First-principles data

We ran PBEsol on the (010) surface of Hg3S2Te [Cc] (13.0 Å film) and found that its ionization potential is 5.22 eV.